Computed values

[PBE0-D3(BJ)] gas-phase reaction WO2I2 → WOI2 + O (remark: not checked against measurements): bond dissociation enthalpy at 298 K = 653.3 kJ/mol, reaction entropy at 298 K and 1 bar = 158 J/(mol K)
[RPBE ΔSCF on r2SCAN+rVV10 geometries] Ru(0001), with a quarter layer of O in hcp hollows (2×2), surface Ru atom (bonded to O and 9 Ru, and to Cl of the adsorbate; 1.1 Å below the adsorbate-free surface's top heavy atom; one of 2 alike) beside intact adsorbed TaCl5, coverage 0.99 per nm² (remark: its lab check passed, but had no case like this): core-level Ru 3d5/2 binding energy (from the Fermi level, calibrated to one measured line) = 280.13 eV, core-level Ru 3d5/2 binding-energy shift (relative to the substrate's own line) = 0.13 eV